Sr₂CaH₆ [P6̄2m] by r2SCAN (remark: the crystal is unstable) → decomposition energy per H₂ released 1.94 eV per molecule
Na₄LiH₅ [Immm] by r2SCAN (remark: the crystal is unstable) → decomposition energy per H₂ released 1.02 eV per molecule
MgBeH₄ [Cmcm] by r2SCANh (remark: the crystal is unstable) → decomposition energy per H₂ released 0.21 eV per molecule
KGaH₄ [Pnma] by r2SCAN → decomposition energy per H₂ released 0.31 eV per molecule, first-step weight loss due to H₂ release 1.79 %
Cs₂SiH₆ [Fm3̄m] by r2SCAN → decomposition energy per H₂ released 0.68 eV per molecule, first-step weight loss due to H₂ release 1.68 %
BaSiH6 [R-3m] by r2SCAN (remark: the crystal is unstable) → decomposition energy per H₂ released 0.26 eV per molecule
LiAlH₄ [Pnc2] by r2SCANh (remark: the crystal is unstable) → decomposition energy per H₂ released 0.21 eV per molecule